Calculated properties

gaseous MoCpCl2, name: dichloro(cyclopentadienyl)molybdenum by ωB97M-V//ωB97X-D3(BJ) (remark: not checked against measurements) => vertical IE 7.68 eV, adiabatic ionization potential 7.35 eV, vertical EA 1.60 eV, adiabatic electron affinity (EA_a) 1.78 eV, vertical electron detachment energy of the anion 1.94 eV
polar tetragonal (P4mm) PbTiO₃(001) slab between the (001) faces of two short-circuited platinum electrodes, 25 cation planes thick, ending in TiO2, fcc Pt strained to fit the film, abrupt single-domain model by RPBE on r2SCAN+rVV10 geometries (remark: the same calculation in HSE06 missed its lab check) => Schottky barrier for electrons Φ_Bn (P away from the contact) 0.74 eV, Schottky barrier for electrons Φ_Bn (P toward the contact) 0.31 eV, hole Schottky barrier height with polarization pointing away from the interface 1.03 eV, hole Schottky barrier height with polarization pointing toward the interface 1.47 eV
α-quartz SiO₂, P_Si–Oᵢ complex, energetically preferred configuration in each charge state by hybrid DFT (HSE06) (remark: the supercell may bias an open shell's anisotropy; not checked against measurements) => slope of the defect formation energy versus biaxial strain in the (001) plane (tensile positive) for charge state 0 -1 meV/%, dE_f/dε for uniaxial stress ∥ [100] (ε > 0 in tension, q = 0, min. over orientations) -5 meV/%, rate of change of the formation energy with uniaxial-stress tensile strain along [100], q = 0, highest value over orientations 8 meV/%
amorphous In-Ga-Zn oxide (In:Ga:Zn = 1:2:1), O atom (bonded to 3 In and 1 Ga; 3.91 Å from the defect) at interstitial H (charge -1; as a hydroxyl; nearest metals Ga at 2.4 Å, In at 2.5 Å, Ga at 3.0 Å, In at 3.3 Å and Ga at 3.3 Å) by HSE06 on r2SCAN geometries (remark: such values missed their lab check; a learned potential made the glass; metals trap two of the electrons, and in HSE06 such forms are almost never as stable as charge +1; includes a lasting rearrangement of the glass) => ¹⁷O NMR quadrupolar coupling parameter C_Q 4.05 MHz
a-SiCN:H with 39 at.% H (modeled as Si₃₆N₂₂C₂₈H₅₄), one NH3 molecule, guest at the transition state in a single cell's bottleneck, centred 1.88 Å from the closest atom of the undisturbed network, shortest nonbonded contact H···H = 1.65 Å by r2SCAN+rVV10 (remark: the glass is a bond-switching model; a lower path may be missing) => net charge of the molecule from Bader analysis -0.01 e, longest intramolecular bond length 1.023 Å, largest single-atom displacement of the glass network 1.08 Å, glass strain energy 0.17 eV
amorphous 2:1:1 indium-gallium-zinc oxide, O atom (bonded to 2 In and 2 Ga at 1.85 to 2.43 Å), sample 7, generated by quenching, no defect introduced by DFT (r2SCAN) (remark: such values missed their lab check; a learned potential made the glass) => ¹⁷O NMR quadrupolar coupling parameter C_Q -3.32 MHz, quadrupole asymmetry parameter η 0.22
initially bare Cu(110), after adsorbing 8.4 N per nm², 0.72 nm² cell by r2SCAN+rVV10 (remark: a rebuilt layer, which a real surface needn't reach; from a provisional projection) => ICOHP_avg,before of retained Cu–Cu back bonds for surface Cu that ends up bonded to 2 added N -0.90 eV, avg. ICOHP (Cu–Cu back bonds, intact), after modification, surface Cu bound to 2 added N -0.50 eV
hcp Ru, nitrogen diffusing interstitially, path: the lowest for long-range travel along one line by DFT-PBEsol (remark: a rival form or path lies close; this method missed its lab check) => lowest eigenvalue of the saddle-point elastic dipole tensor relative to the orientation-averaged ground state (positive for lattice expansion) -7.8 eV, ΔP_2 (ΔP_1 ≤ ΔP_2 ≤ ΔP_3), principal values of the saddle-point elastic dipole minus the orientation-averaged ground-state dipole, positive = expansive 10.1 eV, ΔP_max, largest principal elastic dipole of the transition state after subtracting the orientation-averaged ground-state dipole (positive for dilatation of the crystal) 10.1 eV